Simulation summary

Formula & Space group & Method & Average volume per atom [Å^3/atom] \\
\hline
CaCuAgIn & F-43m & HSE06 hybrid DFT & 20.6 \\